Simulation summary

monoanion [Ni(C2O4)(OH)(H2O)3]⁻ in water solution, octahedral, triplet, ligand bound by 2 carboxyl O; ligand, in any protonation state: oxalate | ωB97M-V/SMD//B3LYP-D4 with 12 explicit outer waters | total charge on the outer waters from IAO population analysis: -0.31 e
elementary step RuO4* → RuO3* + O* on CO-covered Ru(0001) with 5.9 preadsorbed CO per nm², 1.02 nm² cell | rev-vdW-DF2 (remark: this method missed its lab check on clean surfaces' barriers) | ETS − E(gas-phase reactant): -4.02 eV